Calculated properties

| compound | symmetry | theory | largest atom-resolved magnetic moment [μ_B] | saturation magnetization [T] | magnitude of the spin polarization at the Fermi level [%] | energy change from FM to the most stable non-FM ordering [meV per magnetic atom] |
|---|---|---|---|---|---|---|
| Sr4Fe3CrO8 | P4/mmm | r2SCAN | 3.34 | 0.00 | 97 | -104 |